r2SCAN ΔSCF on r2SCAN+rVV10 geometries predicts that a C atom (bonded to H and 2 N; C-N 1.32 to 1.33 Å) of intact adsorbed 1,2,4-triazole on a-SiO₂ with F coverage of 4.1 nm⁻² (surface concentration Γ = 0.69 nm⁻²) (remark: its lab check passed, but had no case like this; one small patch, and a learned potential made the glass; the surface is metastable, as it has a lower form) has a C 1s BE (vs. E_vac of the adsorbate-free surface, one-point calibration to experiment) of 293.67 eV.